lithium and niobium co-doped GaN, rocksalt phase, at 16.7% and 16.7% of the cation sites, respectively, zero pressure, one Ga₃₂Li₈Nb₈N₄₈ SQS; r2SCAN+rVV10; effective coordination of N atoms: 5.5; mean bond length around N: 2.108 Å
hexagonal Al₀.₇₅Sc₀.₂₅N (layered, basal planes fixed flat) with site occupancies of 4.17% Ca (cation) and 4.17% O (anion), zero pressure, one Al₃₄Sc₁₂Ca₂N₄₆O₂ SQS; r2SCAN+rVV10; effective coordination of N atoms: 4.4; mean bond length around N: 2.001 Å; effective coordination of O atoms: 2.6; mean bond length around O: 1.890 Å
beryllium and tin co-doped AlN, rocksalt phase, at 4.17% and 4.17% of the cation sites, respectively, zero pressure, one Al₄₄Be₂Sn₂N₄₈ SQS; r2SCAN+rVV10; effective coordination of N atoms: 5.8; mean bond length around N: 2.017 Å
zinc blende AlN co-doped with 16.7% Be and 16.7% Si on the cation sites, zero pressure, one Al₃₂Be₈Si₈N₄₈ SQS; r2SCAN+rVV10; effective coordination of N atoms: 3.9; mean bond length around N: 1.840 Å